Simulation summary

A sodium–scandium defect pair (Na_Sr–Sc_Ti) in antiferrodistortive TiSrO₃ (charge -1, spin 1/2, about C1 symmetry, nucleus: Sr with 12 O at 2.63 to 2.88 Å, 2.87 Å from the atom with the most spin) was studied in PBEsol on HSE06 geometries (remark: this charge is never the stable one; some of the distortion may be the host's own; the isotropic part lacks core polarization), where its isotropic hyperfine interaction constant A_iso for ⁸⁷Sr equals 2.05 MHz and its dipolar hyperfine coupling constant T of ⁸⁷Sr (A∥ = a_iso + 2T) equals -0.08 MHz.